Task: estimate the HSE03 result for rock-salt gallium nitride (Fm3̄m).
Answer: calculated minimum direct band gap 3.874 eV
When GaN (2H, P63mc) is measured, the band gap is 3.39 eV (direct).